Calculated properties

HSE06 run on CdAlB4 (Immm) (remark: doubtful: it includes the strain energy of another functional's geometry) finished: E_f = 0.3 eV atom⁻¹
HSE06 run on Sr3AsFBr2 (P4/mmm, tetragonal) finished: electron band mass = 0.41 m_e
PBEsol run on SrB2C2 (I4/mcm, tetragonal) finished: wavenumber of the lowest-lying optical phonon at the Brillouin zone centre (negative if imaginary) = 143.5 1/cm, Tr(κ_L)/3 at room temperature = 31.52 W/(m·K), phonon thermal conductivity κ_ph in the plane normal to c at room temperature = 41.29 W/(m·K), c-axis phonon thermal conductivity κ_ph at room temperature = 11.97 W/(m·K), mean phonon thermal conductivity κ_ph at room temperature, excluding phonon-isotope scattering = 34.43 W/(m·K)
SOGGA run on Ba2YAsO6 (Fm-3m, cubic) finished: G_Hill = 90.03 GPa, E_Hill = 226.0 GPa, elastic stiffness c11 = 290.4 GPa, elastic stiffness c12 = 85.66 GPa, elastic stiffness c44 = 82.63 GPa
PET-OMat-S (machine-learned potential) run on YSc3In2N6 (P3m1), +4.5% biaxial strain in the (10-10) plane, other dimensions held finished: strain energy = 60.51 meV per atom, average in-plane stress (σ_xx + σ_yy)/2 (tensile > 0) = 15.48 GPa
PBEsol run on PtZn2 (P-3m1, trigonal) finished: DOS within ~0.2 eV of E_F = 0.427 states/eV per atom
r2SCAN+SOC run on In4Co4BiSb3 (P-43m, cubic), ε_[110] = +2%, uniaxial finished: volume = 20 Å³ per atom
SOGGA run on CaPdLiZn (R3m, rhombohedral) finished: DOS within ~0.2 eV of E_F = 0.458 states/eV per atom, Fermi velocity averaged over the Fermi surface = 6.209 10⁵ m/s
PBEsol run on Sc4GaB3O12 (P-1, triclinic) finished: electron band mass = 0.60 m_e
r²SCAN run on MnFeB2 (Amm2, orthorhombic), under biaxial strain of +3% in the (001) plane finished: wavenumber of the lowest-lying optical phonon at the Brillouin zone centre (negative if imaginary) = 203.2 1/cm
r2SCAN+D3(BJ) run on 3R-niobium(IV) selenide finished: a-axis length = 3.456 Å, ρ = 6.307 g/cm3, mean distance to the closest neighbouring atom = 2.597 Å, average distance between Nb and its 6 nearest neighbours = 2.598 Å; vs measured: a = 3.45, c = 18.88 Å (3R, phase reported at Nb excess x about 0.11); NbSe2 (2H, P63/mmc): density 6.3 g/cm³
r²SCAN run on ordered Ga0.5Al0.5N (R-3m, rhombohedral), under 9 GPa pressure (remark: without LO-TO splitting) finished: highest Γ-point phonon frequency = 815 1/cm
LDA run on ordered Y2Hf0.5Zr0.5Zn3 (C2/m, monoclinic) finished: DOS within ~0.4 eV of E_F = 0.930 states/eV per atom
PET-MAD-S 1.6 (machine-learned potential) run on Cs2KNaOAt2 (Immm, orthorhombic) (remark: doubtful: the cell and its end members may not have kept one structure) finished: excess enthalpy over a mechanical mixture of I4/mmm Cs2Na2OAt2 and I4/mmm Cs2K2OAt2 = 2.971 meV per atom
HSE12s+SOC run on Ti4AuSiN2 (P-6m2, hexagonal) finished: DOS within ~0.2 eV of E_F = 0.317 states/eV per atom
HSE06 run on Mg6AlGa (P4/mmm) finished: E_f = 0.0 eV atom⁻¹
SevenNet-l3i5 (machine-learned potential) run on Hg3S2Se (Cmc21) finished: E_f = -0.2 eV atom⁻¹
OFR2 run on Ru2Rh (P63/mmc, hexagonal) finished: volume = 13 Å³ per atom
PET-MAD-S 1.6 (machine-learned potential) run on HfTaCS (P-6m2, hexagonal) finished: wavenumber of the lowest-lying optical phonon at the Brillouin zone centre (negative if imaginary) = 68.38 1/cm
PBEsol run on Ca2ZnNi2 (Immm), on the lattice of Ca2MgNi2 finished: wavenumber of the lowest-lying optical phonon at the Brillouin zone centre (negative if imaginary) = 67.23 1/cm
optB88-vdW run on dipalladium silicide (Immm, orthorhombic) finished: E_f = -0.4 eV atom⁻¹; vs measured: Pd2Si (P-62m): formation enthalpy -240.2 kJ/mol
PBEsol run on Sr2BiSbO6 (R-3, rhombohedral) (remark: without LO-TO splitting) finished: highest Γ-point phonon frequency = 663 1/cm
r2SCAN+D3(BJ)-ATM run on ScZrRhCu (F-43m, cubic), under 6 GPa pressure finished: volume = 16 Å³ per atom
optB88-vdW run on ordered Sc0.6Ga0.4N (R-3m, rhombohedral) (remark: doubtful: it includes the strain energy of another functional's geometry) finished: E_f = -1.3 eV atom⁻¹
OFR2 run on ordered Na0.5Rb0.5Au (P4/mmm, tetragonal) finished: calculated band gap E_g = 0.0 eV
r²SCAN run on Rh5Pt (P4/mmm) finished: DOS within ~0.2 eV of E_F = 1.348 states/eV per atom, Drude ħω_p (rms average over x, y and z) = 8.817 eV, Drude plasma frequency for light polarized in the basal plane = 9.021 eV, c-axis Drude plasma frequency = 8.392 eV, ρ × λ (directional average) = 3.730 10⁻¹⁶ Ω m², ρ_0λ within the basal plane = 3.529 10⁻¹⁶ Ω m²
HSE06+D3 run on HfN2O6F2 (P-3m1, trigonal) (remark: doubtful: two programs disagree under rVV10; without LO-TO splitting) finished: highest Γ-point phonon frequency = 1178 1/cm
r²SCAN run on SrGa2P2 (P63/mmc, hexagonal), same cell size and shape as SrAl2P2 finished: mean distance to the closest neighbouring atom = 2.580 Å, mean bond length between the Ga site and its 4 nearest neighbours = 2.460 Å
HSE06 run on SrPdAs (P63/mmc) finished: volume = 24 Å³ per atom
r2SCAN+D3(BJ) run on bismuthyl fluoride (P3m1, trigonal) finished: ρ = 8.145 g/cm3, mean distance to the closest neighbouring atom = 2.341 Å, a-axis length = 3.680 Å, mean bond length between the O site and its 3 nearest neighbours = 2.275 Å; vs measured: BiOF (zavaritskite, P4/nmm): density 9.21 g/cm³ (calculated from X-ray cell)
vdW-DF-cx run on calcium fluosilicate (Fm-3m, cubic) (remark: without LO-TO splitting) finished: highest Γ-point phonon frequency = 708 1/cm
SevenNet-0 (machine-learned potential) run on CsSiO6I (P312, trigonal) finished: elastic stiffness c44 = 9.89 GPa, VRH Poisson's ratio = 0.290, longitudinal sound velocity v_l (polycrystalline) = 4.523 km/s, S-wave velocity of the polycrystalline material = 2.458 km/s, Debye temperature (elastic) = 321.1 K